Simulation summary

L12 TiPd3 in Pm-3m, +2.4% biaxial strain in the (111) plane / DFT (PBEsol) / calculated E_gap: 0.0 eV
KNaPH in P3m1, under uniaxial strain of +3% in the [11-20] direction / hybrid DFT (HSE06) / unit cell dimension a: 4.973 Å / lattice parameter c: 4.336 Å / volumetric mass density: 1.650 g cm⁻³ / mean nearest-neighbour distance: 2.172 Å / shortest bond length from Na to its first coordination sphere: 2.868 Å / d_max from Na to its first coordination shell: 2.917 Å
MnPt3Ni4 in P4/mmm, -1% biaxial strain in the (001) plane / DFT (PBEsol) (remark: not the ground state) / strain perpendicular to the (001) plane: 1.568 %
YTiF6 in Fm-3m / SevenNet-l3i5 (machine-learned potential) / B_0: 86 GPa
cubic Cs2AgBiBr6 / DFT (PBEsol) / hole eff. mass (directional harmonic avg.): 0.347 m₀
YNiS3 in Pnma, ε_biax = -1% in the (001) plane / DFT (PBEsol) / calculated E_gap: 0.0 eV
Au3Hg2In3Se8 in P-4 / DFT (PBEsol) / volume: 28 Å³/atom
NaLaTi2O6 in P4/mmm, ε_biax = +2% in the (100) plane / DFT (r2SCAN) / calculated smallest direct gap: 2.577 eV
LiY2RuO6 in C2/m / PBEsol+DMFT / long-time d-shell moment in the paramagnet (maximum over sites): 2.327 μ_B / max. instantaneous d moment: 2.646 μ_B
Y3AgPd2Si2Ge in Amm2, ε = +3% along [100], all other strain components zero / BLYP / DOS within ~0.2 eV of E_F: 0.591 states/eV per atom
Na6GeSO8 in I4_1/amd / MACE-MPA-0 (machine-learned potential) / formation enthalpy: -1.8 eV/atom
CaY2O4 in Fd-3m / DFT (r2SCAN) / G_H: 49.53 GPa / E_Hill: 130.7 GPa / single-crystal elastic constant C11: 166.9 GPa / single-crystal elastic constant C12: 97.15 GPa / single-crystal elastic constant C44: 62.67 GPa
Co2AlSi2 in P-3m1 / DFT (LDA) / volume: 12 Å³/atom
Pd3Sb in Pm-3m / hybrid DFT (HSE06) / volume: 16 Å³/atom
InSb in P4_2/mnm / r2SCAN+rVV10 / calculated smallest direct gap: 0.161 eV; vs lab value: InSb (ZnS type, F-43m): band gap = 0.17 eV (298 K)
V3Al in Cmcm / HISS+SOC / calculated E_gap: 0.0 eV; vs lab value: V3Al (phase not stated): band gap = 0 eV (a metal, no gap)